DFT results

* reaction WCl6(g) + (CH3)3CNH2(g) → W(s) + CH3CCH(g) + HCN(g) + 6 HCl(g): r²SCAN+rVV10//rev-vdW-DF2 (remark: this method missed its lab check, putting depositions too far uphill) electronic reaction energy 7.11 eV, reaction free energy with each gas at 1 bar (200 °C) 2.05 eV, reaction free energy with each gas at 1 bar (300 °C) 1.16 eV, reaction free energy with each gas at 1 bar (400 °C) 0.27 eV
* reaction Co(iPr-amd)2(g) + 8 O3(g) → Co(s) + 12 CO2(g) + 4 HCN(g) + 15 H2(g), iPr-amd: N,N'-diisopropylacetamidinate: rev-vdW-DF2 (remark: this method missed its lab check, putting depositions too far uphill) electronic reaction energy -47.33 eV, reaction free energy with each gas at 1 bar (200 °C) -64.19 eV, reaction free energy with each gas at 1 bar (300 °C) -67.09 eV, reaction free energy with each gas at 1 bar (400 °C) -70.01 eV
* reaction Ru(acac)3(g) + 27/10 SiH4(g) → Ru(s) + 27/10 SiH3OC(CH3)(CHC(CH3)(O))(g) + 3/10 CO2(g) + 6/5 CH4(g), acac: acetylacetonate: rev-vdW-DF2 (remark: this method missed its lab check, putting depositions too far uphill) electronic reaction energy -2.57 eV, reaction free energy with each gas at 1 bar (200 °C) -3.00 eV, reaction free energy with each gas at 1 bar (300 °C) -3.13 eV, reaction free energy with each gas at 1 bar (400 °C) -3.25 eV
* reaction 5 Ti(CH3)2Cp2(g) + 3 SiH3CH3(g) → Ti5Si3(s) + 10 CpH(g) + 13/2 C2H4(g) + 6 H2(g): optB88-vdW//rev-vdW-DF2 (remark: this method missed its lab check, putting depositions too far uphill) electronic reaction energy 11.39 eV, reaction free energy with each gas at 1 bar (200 °C) 0.62 eV, reaction free energy with each gas at 1 bar (300 °C) -1.41 eV, reaction free energy with each gas at 1 bar (400 °C) -3.40 eV
* reaction Mo((CH3)3CN)2(N(CH3)2)2(g) + 2 SiH2Cl2(g) → MoSi2(s) + 2 CH3C(CH2)CH3(g) + 2 CH3NCH2(g) + 2 H2(g) + N2(g) + 4 HCl(g): optB88-vdW//rev-vdW-DF2 (remark: this method missed its lab check, putting depositions too far uphill) electronic reaction energy 5.97 eV, reaction free energy with each gas at 1 bar (200 °C) -0.14 eV, reaction free energy with each gas at 1 bar (300 °C) -1.24 eV, reaction free energy with each gas at 1 bar (400 °C) -2.35 eV
* the reaction NiCp2(g) + 10 H2O2(g) → Ni(s) + 10 CO2(g) + 15 H2(g): RPBE//rev-vdW-DF2 (remark: this method missed its lab check, putting depositions too far uphill) electronic reaction energy -28.68 eV, reaction free energy with each gas at 1 bar (200 °C) -39.09 eV, reaction free energy with each gas at 1 bar (300 °C) -40.68 eV, reaction free energy with each gas at 1 bar (400 °C) -42.30 eV